Calculated properties

With GFN1-xTB (tight binding), we obtain for ZrSi5N8 (space group I-4) an electron effective mass m* of 4.13 mₑ.
Calculations on Ba2H3NO6 (space group P-62m) (lattice parameters set to Sr2H3NO6 values) with TASK (remark: doubtful: the differences between the cells may be largely numerical noise or rounding) yield an electron effective mass m* of 2.22 mₑ.
With PET-MAD-S 1.6+D3(BJ) (machine-learned potential), we obtain for Sb2Se3 (space group Pnma) ((100)-plane biaxial strain: -0.75%) a total energy per atom referenced to zero strain of 0.601 meV/atom and an average of the two in-plane principal stresses (tension taken as positive) of -0.460 GPa.
Calculations on a freestanding sheet of InSe (in-plane strain: -0.75%, biaxial) with MS2 yield a valence band maximum below the vacuum level of 6.22 eV.
With PBE+D3(BJ), we obtain for TaW3S8 (space group Cm) (-1% biaxial strain in the (100) plane) a largest Ta–ligand distance in the first coordination shell of 2.457 Å and a (100) out-of-plane strain of 0.411 %.
With SevenNet-0 (machine-learned potential), we obtain for In2Al2As3Bi (space group R3m) (remark: without LO-TO splitting) a highest-frequency Γ mode without LO–TO splitting of 288 cm^-1.
With optB88-vdW, we obtain for AgCuBr2 (space group P3m1) ((0001)-plane biaxial strain: +1%) an electron effective mass m* of 0.18 mₑ.
With PET-MAD-S 1.6 (machine-learned potential), we obtain for Al4PAs2Sb (space group Pmm2) a softest optical mode frequency at q = 0 (negative if unstable) of 72.47 cm^-1.
With GGA-PBEsol, we obtain for HfTiSe4 (space group Pc) (remark: doubtful: the gap is so narrow that the bands may be inverted) an electron effective mass m* of 1.71 mₑ.
Calculations on ZnV2O6 (space group C2) ((001)-plane biaxial strain: +1.5%) with r2SCAN meta-GGA (remark: doubtful: the k-points may have missed a band edge, or a crossing of bands) yield an electron effective mass m* of 4.02 mₑ.
Calculations on a freestanding sheet of WMoSe4 (uniaxial ΔL/L_0 = -0.75% along the in-plane direction orthogonal to a shortest lattice vector) with Stillinger-Weber (force field) yield a softest optical mode frequency at q = 0 (negative if unstable) of 122.0 cm^-1.
Calculations on Cu3Ni3In2Sb2 (space group Pmm2) with DFT-LDA yield a cell volume per atom of 15.6 Å^3/atom.
With MACE-MPA-0 (machine-learned potential), we obtain for LiScZr2O6 (space group C2/m) a softest optical mode frequency at q = 0 (negative if unstable) of 25.12 cm^-1.
With RPBE+D3, we obtain for AuSbSe2 (space group C2/m) (remark: doubtful) a ⟨v_F⟩ of 8.682 10⁵ m/s.
With HSE06@PBE, we obtain for HfSnO4 (space group R-3m) (at 2.5 GPa) a calculated lowest direct bandgap of 4.560 eV.
Calculations on KScHf2O6 (space group Amm2) with MACE-MPA-0 (machine-learned potential) (remark: without LO-TO splitting) yield a highest-frequency Γ mode without LO–TO splitting of 782 cm^-1.
With SevenNet-0 (machine-learned potential), we obtain for Pb2ZrSnO6 (space group P4/mmm) a bulk modulus B of 155 GPa.
Calculations on zinc-blende AlP (space group F-43m) with GGA-PBE yield a cell volume per atom of 20.9 Å^3/atom.
With PET-OMAD-S+D3(BJ) (machine-learned potential), we obtain for GaB5N6 (space group P-62m) a bulk modulus B of 128 GPa.
With MACE-MPA-0 (machine-learned potential), we obtain for cristobalite-type BPO4 (space group I-4) (+1% [100] uniaxial strain) a total energy per atom referenced to zero strain of 0.425 meV/atom and a uniaxial normal stress (compression negative) of 1.235 GPa.
With GGA-PBE, we obtain for AuHgPb8 (space group C222) ((010)-plane biaxial strain: -1.5%) (remark: doubtful) a total density of states (TDOS) at E_F of 0.387 states/eV per atom and a total energy per atom referenced to zero strain of 1.793 meV/atom.
With GGA-PBEsol, we obtain for LuZrTaV (space group Pmm2) a density of 10.61 g/cm3, an average nearest-neighbor distance of 2.865 Å, a unit-cell edge length a of 3.401 Å, a b of 4.533 Å, a c-axis length of 5.057 Å and an average distance from the Lu site to its 14 nearest neighbors of 3.166 Å.
With rigid-ion Morse (force field), we obtain for Ba2ZrTiO6 (space group Fm-3m) (+0.5% [001] uniaxial strain) a cell volume per atom of 13.7 Å^3/atom.
With MACE-MPA-0 (machine-learned potential), we obtain for NiPt (space group P2) (-1.6% [001] uniaxial strain) a cell volume per atom of 13.5 Å^3/atom.